Simulation summary

r2SCAN+rVV10 gives a short-circuited capacitor of tetragonal P4mm PbZr0.5Ti0.5O3(001) with O-terminated IrO2(101) electrodes (11 cation planes thick, ending in (Zr,Ti)O2, ordered alloy, rutile IrO2 strained to fit the film, abrupt single-domain model, at the interface that the polarization points away from) (remark: not checked against measurements; the electrode is strained by up to 5.9%; an electrode reconstructed; the film reconstructed here) a 2D density of Ti(film)···O(electrode) close contacts of 3.1 per nm², a d_min(Ti_film–O_electrode) of 1.85 Å, an average length of interfacial contacts between Ti atoms of the film and O atoms of the electrode of 2.08 Å, a 2D density of O(film)···Ir(electrode) close contacts of 8.4 per nm², a d_min(O_film–Ir_electrode) of 1.92 Å and an average length of interfacial contacts between O atoms of the film and Ir atoms of the electrode of 2.01 Å.